DFT results

r2SCAN gives tetragonal Ga2LaRh2 in #139 a C_abs/V of a small sphere in water (400–700 nm) of 20 μm²/μm³ and a C_abs/V of a small sphere in water (700–1350 nm) of 6.0 μm²/μm³.
r2SCAN predicts that tetragonal As3CuIr4La2 in #115 has a C_abs/V of a small sphere in water (400–700 nm) of 13 μm²/μm³ and a C_abs/V of a small sphere in water (700–1350 nm) of 4.2 μm²/μm³.
r2SCAN gives tetragonal Cu2MnPt5 in #139 a C_abs/V of a small sphere in water (400–700 nm) of 13 μm²/μm³ and a C_abs/V of a small sphere in water (700–1350 nm) of 3.3 μm²/μm³.
r2SCAN gives Ba3CaPd in Pm-3m a C_abs/V of a small sphere in water (400–700 nm) of 45 μm²/μm³ and a C_abs/V of a small sphere in water (700–1350 nm) of 8.6 μm²/μm³.
r2SCAN gives SrCuIn in C2/m a C_abs/V of a small sphere in water (400–700 nm) of 31 μm²/μm³ and a C_abs/V of a small sphere in water (700–1350 nm) of 5.1 μm²/μm³.
r2SCAN gives orthorhombic Ge4Ir2LaSr in #38 a C_abs/V of a small sphere in water (400–700 nm) of 21 μm²/μm³ and a C_abs/V of a small sphere in water (700–1350 nm) of 7.4 μm²/μm³.
r2SCAN predicts that tetragonal Ag6CuSe4 in #121 has a C_abs/V of a small sphere in water (400–700 nm) of 9.7 μm²/μm³ and a C_abs/V of a small sphere in water (700–1350 nm) of 11 μm²/μm³.
r2SCAN gives orthorhombic Ga3Hf4Ir in #25 a C_abs/V of a small sphere in water (400–700 nm) of 17 μm²/μm³ and a C_abs/V of a small sphere in water (700–1350 nm) of 4.6 μm²/μm³.